tetragonal Tl₅Te₃ (No. 140) was studied in DFT-r2SCAN, where its incompressibility equals 28 GPa.